Calculated properties

According to PBEsol at r2SCAN's lattice, P on the N site in β-Si3N4 (charge 0, C1 but nearly Cs symmetry, atom: the defect's P, with 3 Si as neighbours) has an Einstein frequency along the stiffest axis (all other atoms fixed) of 542 1/cm.